Calculated properties

Calculations on UNi5 [F-43m, No. 216] with r²SCAN yield a theoretical density of 11.71 g cm⁻³, a cohesive energy per atom of 5.00 eV per atom and a D(EF) of 0.597 per eV per atom. Experimentally, it has a density of 11.31 g/cm³ (face-centered cubic).
Calculations on Ti3SnC2 MAX phase [P6_3/mmc, No. 194] with r²SCAN yield a theoretical density of 5.97 g cm⁻³, an energy above the lowest-energy combination of other phases of -16 meV per atom, a cohesive energy per atom of 6.32 eV per atom and a D(EF) of 0.33 per eV per atom. As measured, it has a density of 5.95 g/cm³ (theoretical density from lattice parameters).
Calculations on La2Ru3Ge5 [Ibam, No. 72] with r²SCAN yield a theoretical density of 8.40 g cm⁻³, an energy above the lowest-energy combination of other phases of 14 meV per atom, a cohesive energy per atom of 5.30 eV per atom and a D(EF) of 0.18 per eV per atom.
Calculations on PrIrSn2 [Immm] with r²SCAN yield a theoretical density of 9.83 g cm⁻³, an energy above the lowest-energy combination of other phases of -20 meV per atom and a D(EF) of 0.35 per eV per atom.
Calculations on MnGa7Al24N32 [Cm, No. 8] with r2SCANh yield a theoretical density of 4.01 g cm⁻³ and an energy above the lowest-energy combination of other phases of 23 meV per atom.
Calculations on Pb4TiO6 [Cc] with r²SCAN yield a theoretical density of 7.72 g cm⁻³, an energy above the lowest-energy combination of other phases of 101 meV per atom and a cohesive energy per atom of 4.74 eV per atom.
Calculations on Y16InSi31 [Fmm2, No. 42] with r²SCAN yield a theoretical density of 4.30 g cm⁻³, an energy above the lowest-energy combination of other phases of 106 meV per atom, a cohesive energy per atom of 4.98 eV per atom and a D(EF) of 0.53 per eV per atom.
With r²SCAN, we obtain for Mg5Ag3 [P4/mmm] a theoretical density of 4.87 g cm⁻³, an energy above the lowest-energy combination of other phases of 13 meV per atom, a cohesive energy per atom of 2.31 eV per atom and a D(EF) of 0.25 per eV per atom.
Calculations on Cu3AsTe4 [P-43m] with r²SCAN yield a theoretical density of 6.07 g cm⁻³, an energy above the lowest-energy combination of other phases of 15 meV per atom, a cohesive energy per atom of 3.01 eV per atom and a D(EF) of 0.39 per eV per atom.
With r²SCAN, we obtain for CoNi3Si4 [Pm, No. 6] a theoretical density of 6.11 g cm⁻³, an energy above the lowest-energy combination of other phases of 8 meV per atom, a cohesive energy per atom of 5.14 eV per atom and a D(EF) of 0.25 per eV per atom.
Calculations on Rb2AgNbTe4 [Fddd, No. 70] with r2SCAN+rVV10 yield a theoretical density of 4.88 g cm⁻³, an energy above the lowest-energy combination of other phases of -12 meV per atom and a cohesive energy per atom of 3.45 eV per atom.
Calculations on BiIn3S4 [Cc, No. 9] with r2SCAN+rVV10 yield a theoretical density of 5.57 g cm⁻³, an energy above the lowest-energy combination of other phases of 118 meV per atom and a cohesive energy per atom of 3.39 eV per atom.
With r²SCAN, we obtain for V36CrRh17C18 [P-6m2, No. 187] (spin polarisation off) a theoretical density of 7.84 g cm⁻³, a cohesive energy per atom of 6.10 eV per atom and a D(EF) of 0.753 per eV per atom.
With r²SCAN, we obtain for Cd3BeSe4 [P-43m] a theoretical density of 5.40 g cm⁻³, an energy above the lowest-energy combination of other phases of 41 meV per atom and a cohesive energy per atom of 2.91 eV per atom.
Calculations on Sc6Cu2Ga [Immm, No. 71] with r²SCAN yield a theoretical density of 4.24 g cm⁻³, an energy above the lowest-energy combination of other phases of 37 meV per atom, a cohesive energy per atom of 4.15 eV per atom and a D(EF) of 0.83 per eV per atom.
With r²SCAN, we obtain for BaSrRuO4 [I4mm, No. 107] a theoretical density of 6.37 g cm⁻³, an energy above the lowest-energy combination of other phases of 19 meV per atom, a cohesive energy per atom of 5.38 eV per atom and a D(EF) of 0.25 per eV per atom.
With r2SCAN+rVV10, we obtain for Zn2SnGeAs4 [I-4, No. 82] a theoretical density of 5.47 g cm⁻³, an energy above the lowest-energy combination of other phases of 6 meV per atom and a cohesive energy per atom of 3.12 eV per atom.
With r2SCAN+rVV10, we obtain for Rb6HgS4 [P6_3mc, No. 186] a theoretical density of 3.83 g cm⁻³, an energy above the lowest-energy combination of other phases of -33 meV per atom and a cohesive energy per atom of 2.79 eV per atom. Measurements on Rb6HgS4 (P63mc) find a density of 3.8 g/cm³ (hexagonal).
With r2SCAN+rVV10, we obtain for K2SrAu4 [R-3m, No. 166] a theoretical density of 6.75 g cm⁻³, an energy above the lowest-energy combination of other phases of 37 meV per atom, a cohesive energy per atom of 3.16 eV per atom and a D(EF) of 0.32 per eV per atom.
With r2SCAN+rVV10, we obtain for AgZn2AlTe4 [I-42m, No. 121] a theoretical density of 5.52 g cm⁻³, an energy above the lowest-energy combination of other phases of 5 meV per atom and a cohesive energy per atom of 3.00 eV per atom.
Calculations on Ca4S3 [R-3m, No. 166] with optB86b-vdW yield a theoretical density of 2.39 g cm⁻³, an energy above the lowest-energy combination of other phases of 42 meV per atom and a D(EF) of 0.23 per eV per atom.
Calculations on Y2RhZn [P2_1/m, No. 11] with r²SCAN yield a theoretical density of 6.45 g cm⁻³, an energy above the lowest-energy combination of other phases of 8 meV per atom, a cohesive energy per atom of 4.43 eV per atom and a D(EF) of 0.70 per eV per atom.
With r²SCAN, we obtain for Fe2As [P4/nmm] a theoretical density of 7.39 g cm⁻³, an energy above the lowest-energy combination of other phases of 42 meV per atom, a cohesive energy per atom of 4.10 eV per atom and a D(EF) of 0.43 per eV per atom.
With r2SCAN+rVV10, we obtain for AgZnGaSe3 [C222_1, No. 20] a theoretical density of 5.59 g cm⁻³, an energy above the lowest-energy combination of other phases of 13 meV per atom and a cohesive energy per atom of 3.27 eV per atom.